Calculated properties

Formula & Case & Functional & Si–N_LG distance (LG: leaving group) [Å] & Absolute value of the imaginary frequency [cm⁻¹] \\
\hline
the second transition state in the aqueous cleavage of the Si-N bond of Si(OH)3-N(SiH3)2 (a cluster model of silicon nitride) by OH⁻ with N(CH3)4⁺ & 3 further explicit waters, etchant at 1 mol/L, its parts already together, associative path; at this point: Si-N breaks and H transfer & B3LYP-D4/C-PCM & 2.371 & 195 \\